First-principles data

crystal; symmetry; case; method; result
Nb₂Ru₃Al; P4/mmm; neutral vacancy on the Ru sublattice (V_Ru) (8-fold site), supercell size: 24 atoms; TM; density of states within about 0.4 eV of the Fermi energy 0.529 states/eV per atom
TiNbMo₂; Fm-3m; neutral vacancy on the Mo sublattice (V_Mo), supercell size: 32 atoms; r2SCAN; "mean outward relaxation of the nearest neighbours around the defect -0.042 Å; max. displacement of host atoms 0.049 Å"